{"formula": "H interstitial in amorphous In-Ga-O (In:Ga = 3:1)", "case": "charge +1, as a hydroxyl whose O is bonded to In at 2.24 Å, In at 2.28 Å, In at 2.33 Å, with the next O 1.6 Å from H", "xc": "r2SCAN", "remark": "a learned potential made the glass; this method's wavenumbers just missed their lab check", "ν_O-H (harmonic) [1/cm]": 2922, "O–H distance [angstrom]": 1.004, "Bader charge of H [e]": 0.62}
{"formula": "H interstitial in amorphous In-Ga-Zn-O (In:Ga:Zn = 2:1:3)", "case": "charge +1, as a hydroxyl whose O is bonded to In at 2.16 Å, In at 2.22 Å, Zn at 2.28 Å, with the next O 2.39 Å from H", "xc": "r2SCAN", "remark": "a learned potential made the glass; this method's wavenumbers just missed their lab check", "ν_O-H (harmonic) [1/cm]": 3773, "O–H distance [angstrom]": 0.964, "Bader charge of H [e]": 0.58}
{"formula": "H interstitial in amorphous In-Ga-Zn-O (In:Ga:Zn = 3:2:1)", "case": "charge +1, as a hydroxyl whose O is bonded to Zn at 2.14 Å, In at 2.18 Å, In at 2.36 Å, In at 2.50 Å, with the next O 1.79 Å from H", "xc": "r2SCAN", "remark": "a learned potential made the glass; this method's wavenumbers just missed their lab check", "ν_O-H (harmonic) [1/cm]": 3439, "O–H distance [angstrom]": 0.978, "Bader charge of H [e]": 0.59}
{"formula": "H interstitial defect in amorphous InGaZnO₄, cooling rate = 3 K/ps", "case": "charge +1, as a hydroxyl whose O is bonded to Zn at 2.02 Å, Ga at 2.16 Å, In at 2.32 Å, with the next O 1.74 Å from H", "xc": "r2SCAN", "remark": "a learned potential made the glass; this method's wavenumbers just missed their lab check", "ν_O-H (harmonic) [1/cm]": 3201, "O–H distance [angstrom]": 0.991, "Bader charge of H [e]": 0.61}
{"formula": "H interstitial in amorphous In-Ga-Zn-O (In:Ga:Zn = 1:2:1)", "case": "charge +1, as a hydroxyl whose O is bonded to Ga at 1.93 Å, Ga at 1.93 Å, with the next O 2.2 Å from H", "xc": "r2SCAN", "remark": "a learned potential made the glass; this method's wavenumbers just missed their lab check", "ν_O-H (harmonic) [1/cm]": 3656, "O–H distance [angstrom]": 0.970, "Bader charge of H [e]": 0.61}
{"formula": "H interstitial in amorphous In-Ga-Zn-O (In:Ga:Zn = 1:3:2)", "case": "charge -1, as a hydroxyl whose O is bonded to Ga at 1.86 Å, Zn at 2.07 Å, with the next O 2.82 Å from H", "xc": "r2SCAN", "remark": "a learned potential made the glass; this method's wavenumbers just missed their lab check", "ν_O-H (harmonic) [1/cm]": 3701, "O–H distance [angstrom]": 0.969, "Bader charge of H [e]": 0.59}
{"formula": "H interstitial in amorphous In-Ga-Zn-O (In:Ga:Zn = 1:1:2)", "case": "charge +1, as a hydroxyl whose O is bonded to Zn at 1.94 Å, Zn at 2.14 Å, Zn at 2.16 Å, with the next O 2.74 Å from H", "xc": "r2SCAN", "remark": "a learned potential made the glass; this method's wavenumbers just missed their lab check", "ν_O-H (harmonic) [1/cm]": 3718, "O–H distance [angstrom]": 0.967, "Bader charge of H [e]": 0.57}
{"formula": "H interstitial in amorphous In-Ga-Zn-O (In:Ga:Zn = 5:1:3)", "case": "charge +1, as a hydroxyl whose O is bonded to In at 2.11 Å, Zn at 2.13 Å, with the next O 1.62 Å from H", "xc": "r2SCAN", "remark": "a learned potential made the glass; this method's wavenumbers just missed their lab check", "ν_O-H (harmonic) [1/cm]": 2839, "O–H distance [angstrom]": 1.008, "Bader charge of H [e]": 0.61}
{"formula": "H interstitial in amorphous In-Ga-O (In:Ga = 1:5)", "case": "charge -1, as a hydroxyl whose O is bonded to Ga at 1.87 Å, Ga at 2.29 Å, with the next O 2.04 Å from H", "xc": "r2SCAN", "remark": "a learned potential made the glass; this method's wavenumbers just missed their lab check", "ν_O-H (harmonic) [1/cm]": 3661, "O–H distance [angstrom]": 0.969, "Bader charge of H [e]": 0.58}
{"formula": "H interstitial in amorphous In-Zn-O (In:Zn = 5:1)", "case": "charge -1, as a hydroxyl whose O is bonded to Zn at 2.01 Å, In at 2.12 Å, with the next O 2.2 Å from H", "xc": "r2SCAN", "remark": "a learned potential made the glass; this method's wavenumbers just missed their lab check", "ν_O-H (harmonic) [1/cm]": 3625, "O–H distance [angstrom]": 0.971, "Bader charge of H [e]": 0.57}
{"formula": "H interstitial in amorphous In-Ga-Zn-O (In:Ga:Zn = 3:1:2)", "case": "charge +1, as a hydroxyl whose O is bonded to In at 2.11 Å, In at 2.14 Å, with the next O 1.72 Å from H", "xc": "r2SCAN", "remark": "a learned potential made the glass; this method's wavenumbers just missed their lab check", "ν_O-H (harmonic) [1/cm]": 3270, "O–H distance [angstrom]": 0.988, "Bader charge of H [e]": 0.60}
{"formula": "interstitial H in amorphous In-Ga-Zn oxide (In:Ga:Zn = 3:1:1)", "case": "charge -1, as a hydroxyl whose O is bonded to In at 2.16 Å, In at 2.27 Å, with the next O 1.94 Å from H", "xc": "r2SCAN", "remark": "a learned potential made the glass; this method's wavenumbers just missed their lab check", "ν_O-H (harmonic) [1/cm]": 3443, "O–H distance [angstrom]": 0.980, "Bader charge of H [e]": 0.59}
{"formula": "H interstitial in amorphous In₂O₃", "case": "charge +1, as a hydroxyl whose O is bonded to In at 2.27 Å, In at 2.33 Å, with the next O 2.22 Å from H", "xc": "r2SCAN", "remark": "a learned potential made the glass; this method's wavenumbers just missed their lab check", "ν_O-H (harmonic) [1/cm]": 3534, "O–H distance [angstrom]": 0.978, "Bader charge of H [e]": 0.58}
{"formula": "H interstitial in amorphous Ga-Zn-O (Ga:Zn = 1:2)", "case": "charge +1, as a hydroxyl whose O is bonded to Ga at 1.88 Å, Zn at 1.98 Å, Zn at 2.24 Å, with the next O 1.7 Å from H", "xc": "r2SCAN", "remark": "a learned potential made the glass; this method's wavenumbers just missed their lab check", "ν_O-H (harmonic) [1/cm]": 2987, "O–H distance [angstrom]": 1.003, "Bader charge of H [e]": 0.63}
{"formula": "H interstitial in amorphous In-Ga-Zn-O (In:Ga:Zn = 4:1:1)", "case": "charge -1, as a hydroxyl whose O is bonded to In at 2.12 Å, In at 2.27 Å, In at 2.48 Å, with the next O 1.69 Å from H", "xc": "r2SCAN", "remark": "a learned potential made the glass; this method's wavenumbers just missed their lab check", "ν_O-H (harmonic) [1/cm]": 3257, "O–H distance [angstrom]": 0.987, "Bader charge of H [e]": 0.59}
{"formula": "H interstitial in amorphous In-Zn-O (In:Zn = 1:1)", "case": "charge -1, as a hydroxyl whose O is bonded to In at 2.12 Å, In at 2.18 Å, with the next O 1.62 Å from H", "xc": "r2SCAN", "remark": "a learned potential made the glass; this method's wavenumbers just missed their lab check", "ν_O-H (harmonic) [1/cm]": 2888, "O–H distance [angstrom]": 1.007, "Bader charge of H [e]": 0.62}
{"formula": "H interstitial in amorphous Ga-Zn-O (Ga:Zn = 5:1)", "case": "charge -1, as a hydroxyl whose O is bonded to Ga at 1.88 Å, Ga at 2.10 Å, with the next O 2.29 Å from H", "xc": "r2SCAN", "remark": "a learned potential made the glass; this method's wavenumbers just missed their lab check", "ν_O-H (harmonic) [1/cm]": 3669, "O–H distance [angstrom]": 0.970, "Bader charge of H [e]": 0.60}
{"formula": "interstitial H in amorphous In-Ga-Sn oxide (In:Ga:Sn = 4:1:1)", "case": "charge -1, as a hydroxyl whose O is bonded to Ga at 1.98 Å, In at 2.16 Å, In at 2.60 Å, with the next O 1.52 Å from H", "xc": "r2SCAN", "remark": "a learned potential made the glass; this method's wavenumbers just missed their lab check", "ν_O-H (harmonic) [1/cm]": 2695, "O–H distance [angstrom]": 1.015, "Bader charge of H [e]": 0.62}
{"formula": "H interstitial in amorphous Ga-Zn-O (Ga:Zn = 1:5)", "case": "charge -1, as a hydroxyl whose O is bonded to Zn at 1.95 Å, Zn at 2.03 Å, with the next O 2.77 Å from H", "xc": "r2SCAN", "remark": "a learned potential made the glass; this method's wavenumbers just missed their lab check", "ν_O-H (harmonic) [1/cm]": 3722, "O–H distance [angstrom]": 0.967, "Bader charge of H [e]": 0.58}
{"formula": "interstitial H in amorphous In-Zn oxide (In:Zn = 2:1)", "case": "charge +1, as a hydroxyl whose O is bonded to Zn at 1.96 Å, In at 2.30 Å, In at 2.30 Å, with the next O 2.02 Å from H", "xc": "r2SCAN", "remark": "a learned potential made the glass; this method's wavenumbers just missed their lab check", "ν_O-H (harmonic) [1/cm]": 3561, "O–H distance [angstrom]": 0.975, "Bader charge of H [e]": 0.60}
{"formula": "interstitial H in amorphous In-Ga-Zn oxide (In:Ga:Zn = 2:3:1)", "case": "charge -1, as a hydroxyl whose O is bonded to Ga at 1.83 Å, In at 2.15 Å, with the next O 1.41 Å from H", "xc": "r2SCAN", "remark": "a learned potential made the glass; this method's wavenumbers just missed their lab check", "ν_O-H (harmonic) [1/cm]": 2249, "O–H distance [angstrom]": 1.043, "Bader charge of H [e]": 0.65}
{"formula": "interstitial H in amorphous In-Ga-Zn oxide (In:Ga:Zn = 5:1:6)", "case": "charge -1, as a hydroxyl whose O is bonded to In at 2.09 Å, Zn at 2.12 Å, In at 2.34 Å, with the next O 1.91 Å from H", "xc": "r2SCAN", "remark": "a learned potential made the glass; this method's wavenumbers just missed their lab check", "ν_O-H (harmonic) [1/cm]": 3536, "O–H distance [angstrom]": 0.975, "Bader charge of H [e]": 0.58}
{"formula": "H interstitial in amorphous In-Sn-O (In:Sn = 9:1)", "case": "charge +1, as a hydroxyl whose O is bonded to In at 2.24 Å, Sn at 2.29 Å, In at 2.47 Å, with the next O 2.29 Å from H", "xc": "r2SCAN", "remark": "a learned potential made the glass; this method's wavenumbers just missed their lab check", "ν_O-H (harmonic) [1/cm]": 3583, "O–H distance [angstrom]": 0.976, "Bader charge of H [e]": 0.59}
{"formula": "H interstitial in amorphous In-Ga-O (In:Ga = 1:2)", "case": "charge -1, as a hydroxyl whose O is bonded to Ga at 1.88 Å, Ga at 1.88 Å, with the next O 1.82 Å from H", "xc": "r2SCAN", "remark": "a learned potential made the glass; this method's wavenumbers just missed their lab check", "ν_O-H (harmonic) [1/cm]": 3439, "O–H distance [angstrom]": 0.977, "Bader charge of H [e]": 0.61}
{"formula": "H interstitial in amorphous In-Ga-Zn-O (In:Ga:Zn = 2:2:1)", "case": "charge -1, as a hydroxyl whose O is bonded to Ga at 2.06 Å, Zn at 2.09 Å, Zn at 2.10 Å, with the next O 1.74 Å from H", "xc": "r2SCAN", "remark": "a learned potential made the glass; this method's wavenumbers just missed their lab check", "ν_O-H (harmonic) [1/cm]": 3212, "O–H distance [angstrom]": 0.992, "Bader charge of H [e]": 0.62}
{"formula": "H interstitial in amorphous In-Ga-Zn-O (In:Ga:Zn = 1:1:4)", "case": "charge -1, as a hydroxyl whose O is bonded to Zn at 2.20 Å, In at 2.22 Å, Zn at 2.30 Å, In at 2.53 Å, with the next O 1.81 Å from H", "xc": "r2SCAN", "remark": "a learned potential made the glass; this method's wavenumbers just missed their lab check", "ν_O-H (harmonic) [1/cm]": 3375, "O–H distance [angstrom]": 0.984, "Bader charge of H [e]": 0.59}
{"formula": "H interstitial in amorphous In-Zn-O (In:Zn = 1:2)", "case": "charge +1, as a hydroxyl whose O is bonded to Zn at 2.05 Å, Zn at 2.10 Å, In at 2.30 Å, with the next O 2.44 Å from H", "xc": "r2SCAN", "remark": "a learned potential made the glass; this method's wavenumbers just missed their lab check", "ν_O-H (harmonic) [1/cm]": 3677, "O–H distance [angstrom]": 0.969, "Bader charge of H [e]": 0.55}
{"formula": "H interstitial in amorphous Ga-Zn-O (Ga:Zn = 2:1)", "case": "charge -1, as a hydroxyl whose O is bonded to Ga at 1.94 Å, Zn at 2.10 Å, Zn at 2.12 Å, with the next O 2.19 Å from H", "xc": "r2SCAN", "remark": "a learned potential made the glass; this method's wavenumbers just missed their lab check", "ν_O-H (harmonic) [1/cm]": 3647, "O–H distance [angstrom]": 0.971, "Bader charge of H [e]": 0.59}
{"formula": "H interstitial in amorphous Ga₂O₃", "case": "charge +1, as a hydroxyl whose O is bonded to Ga at 1.88 Å, Ga at 1.94 Å, with the next O 2.17 Å from H", "xc": "r2SCAN", "remark": "a learned potential made the glass; this method's wavenumbers just missed their lab check", "ν_O-H (harmonic) [1/cm]": 3551, "O–H distance [angstrom]": 0.976, "Bader charge of H [e]": 0.63}
{"formula": "H interstitial in amorphous In-Ga-Zn-O (In:Ga:Zn = 1:4:1)", "case": "charge +1, as a hydroxyl whose O is bonded to Ga at 1.93 Å, In at 2.30 Å, with the next O 2.57 Å from H", "xc": "r2SCAN", "remark": "a learned potential made the glass; this method's wavenumbers just missed their lab check", "ν_O-H (harmonic) [1/cm]": 3735, "O–H distance [angstrom]": 0.967, "Bader charge of H [e]": 0.57}
{"formula": "H interstitial in amorphous Ga-Zn-O (Ga:Zn = 1:1)", "case": "charge -1, as a hydroxyl whose O is bonded to Zn at 1.91 Å, Zn at 1.99 Å, with the next O 2.43 Å from H", "xc": "r2SCAN", "remark": "a learned potential made the glass; this method's wavenumbers just missed their lab check", "ν_O-H (harmonic) [1/cm]": 3689, "O–H distance [angstrom]": 0.969, "Bader charge of H [e]": 0.59}
{"formula": "H interstitial in amorphous In-Ga-Zn-O (In:Ga:Zn = 1:3:6)", "case": "charge -1, as a hydroxyl whose O is bonded to Zn at 1.95 Å, Zn at 2.02 Å, Zn at 2.30 Å, with the next O 1.82 Å from H", "xc": "r2SCAN", "remark": "a learned potential made the glass; this method's wavenumbers just missed their lab check", "ν_O-H (harmonic) [1/cm]": 3505, "O–H distance [angstrom]": 0.974, "Bader charge of H [e]": 0.60}